First-principles data

We ran PET-OMAD-S (machine-learned potential) on TiHf [P4/mmm] and found that its formation enthalpy is 0.08 eV atom⁻¹.
When Sc$_8$AlBN$_{10}$ [R$\bar{3}$m, rhombohedral] is calculated with DFT (LDA) (remark: doubtful: it includes the strain energy of another functional's geometry), the formation enthalpy is -1.91 eV atom⁻¹.
When Li6VMn2F18 [P321] is calculated with PBE+U, the formation enthalpy is -2.98 eV atom⁻¹.
We ran DFT-PBE on Mo$_2$RhNiAl$_4$ [R$\bar{3}$m, rhombohedral] and found that its formation enthalpy is -0.30 eV atom⁻¹.
When Ir$_2$CoNiSi$_4$ [Pm, monoclinic] is calculated with DFT-PBE, the formation enthalpy is -0.62 eV atom⁻¹.
We ran PET-OMat-S (machine-learned potential) on Fe6MnPt [P4/mmm] and found that its formation enthalpy is 0.01 eV atom⁻¹.
We ran DFT-PBEsol on YSc4InN6 [C2] (remark: doubtful: it includes the strain energy of another functional's geometry) and found that its formation enthalpy is -1.63 eV atom⁻¹.
When In2GaAlO6 [Cm] is calculated with r2SCAN+rVV10 (remark: doubtful: it includes the strain energy of another functional's geometry), the formation enthalpy is -2.21 eV atom⁻¹.